{"formula": "MgBe2As2", "sg": "P-3m1", "xc": "hybrid DFT (HSE06)", "calculated least direct gap [eV]": 3.15, "calculated band gap with spin-orbit coupling [eV]": 0.84}
{"formula": "(101) orthorhombic La3IrGe2 surface", "sg": "Pnma", "xc": "DFT (r2SCAN)", "surface energy [J/m2]": 0.71}
{"formula": "Ag2Zn(CO3)2", "sg": "R-3", "case": "N on O's site", "xc": "r²SCAN, against HSE06's band edges", "defect's donor level, below the conduction-band bottom [eV]": 2.32, "defect's deepest level, from the nearer band edge [eV]": 0.97, "dopant acceptor level above the valence-band top [eV]": 2.16}
{"formula": "LiZnBO3", "sg": "Cc", "xc": "hybrid DFT (HSE06)", "calculated band gap [eV]": 5.50}